First-principles data

GGA-PBEsol run on DyAgSi(101̄0) (space group P6̄2m), 6.0 Å thick finished: surface formation energy = 1.54 J/m2
SOGGA run on Hf3Ti2In (space group Cmmm) finished: density of electronic states g(E) within roughly 0.2 eV on either side of the Fermi level = 1.214 states/eV per atom
HSE run on Mg₆GaSn (space group P4/mmm) finished: density of electronic states g(E) within roughly 0.4 eV on either side of the Fermi level = 0.322 states/eV per atom
r²SCAN+rVV10 run on Hf₃Ti₂VN₆ (space group P3m1), neutral nitrogen vacancy (site 4 of 6), 48 atoms/cell (remark: doubtful: the cells may be in different spin or electronic states, so their differences needn't come from the stated change) finished: density of electronic states g(E) within roughly 0.4 eV on either side of the Fermi level = 0.432 states/eV per atom, total spin moment m_s of the cell = 6.909 μB
r²SCAN run on Nb3Ru4Cu (space group I4/mmm), (100) surface, 4.4 Å film (remark: doubtful) finished: density of electronic states g(E) within roughly 0.2 eV on either side of the Fermi level = 0.679 states/eV per atom
PET-OMat-S (machine-learned potential) run on SrTiO₃(010) (space group P2₁/m), 5.8 Å thick finished: surface formation energy = 0.75 J/m2
GGA-PBEsol run on Mg₄Rh₂Ag₃ (space group P3̄m1) finished: density of electronic states g(E) within roughly 0.2 eV on either side of the Fermi level = 0.315 states/eV per atom, Hill shear modulus = 39.62 GPa, VRH-averaged elastic modulus E = 105.0 GPa, elastic constant C11 = 176.1 GPa, elastic constant C12 = 72.56 GPa, elastic constant C13 = 55.90 GPa
r²SCAN run on CsPb₂Cl₅(100) (space group Immm), 8.7 Å thick finished: average nearest-neighbor distance ⟨d_NN⟩ = 2.877 angstrom, geometric slab thickness excluding atomic radii = 7.790 angstrom, minimum interatomic distance = 2.754 angstrom